Calculations on cubic Hf3GeO8 in P-43m, no. 215 with PBE0 yield a calculated direct band gap of 6.902 eV.